When CdZn3Te4 (P-4m2, tetragonal) (under biaxial strain of +1.6% in the (001) plane, other dimensions fixed) is calculated with PBEsol+U, the strain energy Es is 4.185 meV atom⁻¹ and the average in-plane stress (tensile positive) is 1.541 GPa. When B3N2As (I-4m2, tetragonal) (uniaxial strain ∥ [110]: +2.25%, transverse dimensions constant) is calculated with PBEsol, the strain energy Es is 6.014 meV atom⁻¹ and the uniaxial tensile stress (negative in compression) is 10.76 GPa. We ran PBEsol on Ag2CdI4 (silver cadmium iodide) (I-42m, tetragonal) (under biaxial strain of +2.4% in the (100) plane, other dimensions fixed) and found that its strain energy Es is 3.553 meV atom⁻¹ and its average in-plane stress (tensile positive) is 0.608 GPa. When Zr3TiO8 (P-43m, cubic) (ε_biax = +0.8% in the (001) plane) is calculated with rigid-ion Morse (force field), the strain energy Es is 2.477 meV atom⁻¹ and the average in-plane stress (tensile positive) is 4.405 GPa. When stannite Cu2ZnGeS4 (I-42m) (+2.4% uniaxial strain along [001], other dimensions held) is calculated with r2SCAN, the strain energy Es is 3.661 meV atom⁻¹ and the uniaxial tensile stress (negative in compression) is 2.606 GPa. We ran r2SCAN on Al4PAs2Sb (R3m, rhombohedral) (+1% [0001] uniaxial strain) and found that its strain energy Es is 0.995 meV atom⁻¹ and its uniaxial tensile stress (negative in compression) is 1.339 GPa. When SrMo2Si2C (P4/mmm, tetragonal) (+2.4% shear deformation between [100] and [001]) is calculated with PET-OMAD-S (machine-learned potential), the strain energy Es is 2.520 meV atom⁻¹ and the shearing stress is 2.044 GPa. We ran MACE-MPA-0 (machine-learned potential) on V3Al (P4/mmm, tetragonal) (ε_biax = -1.6% in the (100) plane) and found that its strain energy Es is 3.884 meV atom⁻¹ and its average in-plane stress (tensile positive) is -2.844 GPa. When Cd3ZnTe3S (Pmm2, orthorhombic) (+1% [001] uniaxial strain) is calculated with PBEsol, the strain energy Es is 0.256 meV atom⁻¹ and the uniaxial tensile stress (negative in compression) is 0.279 GPa. When LiHSe (lithium hydrogen selenide) (Cc, monoclinic) (+0.8% [001] uniaxial strain) is calculated with optB88-vdW, the strain energy Es is 0.085 meV atom⁻¹ and the uniaxial tensile stress (negative in compression) is 0.203 GPa. When Pb3Sn2SeTe4 (I4mm, tetragonal) (+2.4% [100] uniaxial strain) is calculated with PBEsol, the strain energy Es is 2.508 meV atom⁻¹ and the uniaxial tensile stress (negative in compression) is 1.028 GPa. We ran rVV10 on CaGe3S4 (Pm) (+2.4% biaxial strain in the (010) plane) and found that its strain energy Es is 6.134 meV atom⁻¹ and its average in-plane stress (tensile positive) is 1.712 GPa. When MgCd2O3 (P-3m1, trigonal) (under biaxial strain of +1.5% in the (0001) plane, other dimensions fixed) is calculated with PBEsol, the strain energy Es is 4.856 meV atom⁻¹ and the average in-plane stress (tensile positive) is 4.573 GPa. When zincblende mercury telluride (ε_biax = +1% in the (110) plane) is calculated with PBEsol+SOC, the strain energy Es is 1.334 meV atom⁻¹ and the average in-plane stress (tensile positive) is 0.667 GPa. We ran PET-OMat-S (machine-learned potential) on ZnSe (zinc selenide) (R3m, rhombohedral) (ε_biax = -2% in the (0001) plane) and found that its strain energy Es is 7.321 meV atom⁻¹ and its average in-plane stress (tensile positive) is -2.528 GPa. When rock-salt BaO (Fm-3m) (-2.4% biaxial strain in the (001) plane) is calculated with LDA, the strain energy Es is 14.58 meV atom⁻¹ and the average in-plane stress (tensile positive) is -4.925 GPa. We ran PET-MAD-S 1.6 (machine-learned potential) on Zn2GaPN4 (I-4, tetragonal) (under biaxial strain of +3% in the (001) plane, other dimensions fixed) and found that its strain energy Es is 23.11 meV atom⁻¹ and its average in-plane stress (tensile positive) is 10.93 GPa. When hexagonal diamond silicon (+1% [0001] uniaxial strain) is calculated with PBEsol, the strain energy Es is 1.196 meV atom⁻¹ and the uniaxial tensile stress (negative in compression) is 1.962 GPa. We ran PET-MAD-S 1.6+D3(BJ) (machine-learned potential) on In5AlAs6 (P3m1, trigonal) (-0.75% [1-100] uniaxial strain) and found that its strain energy Es is 0.307 meV atom⁻¹ and its uniaxial tensile stress (negative in compression) is -0.528 GPa. When orthorhombic zinc germanium nitride (Pna2_1, orthorhombic) (ε_biax = +1.5% in the (001) plane) is calculated with MACE-MPA-0 (machine-learned potential), the strain energy Es is 6.280 meV atom⁻¹ and the average in-plane stress (tensile positive) is 5.503 GPa. We ran CHGNet 0.3.0 (machine-learned potential) on WMoSn (I4/mmm) (+0.5% biaxial strain in the (001) plane) and found that its strain energy Es is 0.305 meV atom⁻¹ and its average in-plane stress (tensile positive) is 0.507 GPa. When In4N2PSb (P3m1, trigonal) (ε_biax = -3% in the (0001) plane) is calculated with r2SCAN+D3(BJ)-ATM (remark: doubtful), the strain energy Es is 14.73 meV atom⁻¹. We ran PET-OMat-S (machine-learned potential) on Hf3ZrSn2 (P-4m2, tetragonal) (ε_biax = -0.5% in the (001) plane) and found that its strain energy Es is 0.284 meV atom⁻¹ and its average in-plane stress (tensile positive) is -0.392 GPa. We ran MACE-MPA-0 (machine-learned potential) on Sn2Ge2SSe3 (R3m) (+0.75% uniaxial strain along [11-20]) (remark: doubtful: it relaxed to a cell whose proportions differ from the given one's by over 8%) and found that its strain energy Es is -2.859 meV atom⁻¹ and its uniaxial tensile stress (negative in compression) is 0.324 GPa.